DFT results

When CuAl7 [P4/mmm] is calculated with DFT (PBEsol) (remark: doubtful), the DOS near E_F (about ±0.2 eV) is 0.359 states/eV per atom. We ran WC on Sr2PtCu3 [R-3m] (on the lattice of Sr2PtPd3) and found that its DOS near E_F (about ±0.2 eV) is 0.510 states/eV per atom.